Calculated properties

formula & system & theory & ZPE correction [eV] \\
\hline
gaseous Mg(OH)(hfac) & name: (hexafluoroacetylacetonato)(hydroxo)magnesium & ωB97X-D3(BJ) & 2.197 \\
gaseous V(NtBu)H3⁻ & doublet, anion of: (tert-butylimido)trihydridovanadium & ωB97X-D3(BJ) & 3.866 \\
gaseous VH(OEt)3⁻ & triplet, anion of: triethoxohydridovanadium & ωB97X-D3(BJ) & 5.861 \\
gaseous SbMe2Ph & name: dimethyl(phenyl)antimony & ωB97X-D3(BJ) & 4.478 \\